First-principles data

Compound	Space group	Case	Functional	Remark	Result
Zr3BC3	P4/mmm, tetragonal	-	DFT-LDA	-	density of electronic states g(E) within roughly 0.2 eV on either side of the Fermi level 0.237 states/eV per atom
ordered Ag2ZnSiSe1.5S2.5	P1, triclinic	-	DFT (PBEsol)	-	V/N 21.4 Å³ per atom
CrB-type YSi	Cmcm, orthorhombic	-4.5% uniaxial strain along [010], other dimensions held	DFT (PBEsol)	-	lowest optical phonon frequency at Γ (imaginary shown as negative) 159.8 cm-1
HfZr4Au	P4/mmm, tetragonal	-	DFT (PBEsol)	-	lowest optical phonon frequency at Γ (imaginary shown as negative) 53.09 cm-1
PbSi3CGe3	R3m, rhombohedral	-	DFT (PBEsol)	without LO-TO splitting	top zone-centre optical mode 729 cm-1
Hf2WAl3	R-3m, rhombohedral	+1.5% uniaxial strain along [0001]	LDA (VWN)	-	calculated band gap E_g 0.00 eV
KZrF5	Immm, orthorhombic	-0.5% biaxial strain in the (001) plane	DFT (PBEsol)	-	E_strained − E_unstrained 0.334 meV per atom; average in-plane stress (σ_xx + σ_yy)/2 (tensile > 0) -0.538 GPa
Sc2Se2Te	Immm, orthorhombic	+1.5% biaxial strain in the (100) plane, other dimensions held	DFT (r2SCAN)	-	E_strained − E_unstrained 4.181 meV per atom; average in-plane stress (σ_xx + σ_yy)/2 (tensile > 0) 1.693 GPa
Na4GaICl4	C2/m, monoclinic	-	PET-MAD-S 1.6 (machine-learned potential)	-	K_0 22 GPa
Zr4AgCu	P4/mmm, tetragonal	-	EAM (force field)	doubtful: it relaxed to a cell whose proportions differ from the given one's by over 8%	G_Hill 32.97 GPa; isotropic Young's modulus in the Voigt–Reuss–Hill (VRH) scheme 89.76 GPa; C11 124.4 GPa; C12 90.43 GPa; C13 104.5 GPa; C33 131.4 GPa
V6AlSn	Amm2, orthorhombic	-	PET-OMat-S (machine-learned potential)	-	G_Hill 61.88 GPa; isotropic Young's modulus in the Voigt–Reuss–Hill (VRH) scheme 163.3 GPa; ν_H 0.320; polycrystalline longitudinal sound velocity 6.047 km/s; transverse elastic wave velocity in the polycrystal 3.114 km/s; θ_D^el 424.0 K
Sr2CuIn3	Cm, monoclinic	-	DFT (r2SCAN)	-	intrinsic resistivity at 300 K 58.7 μΩ-cm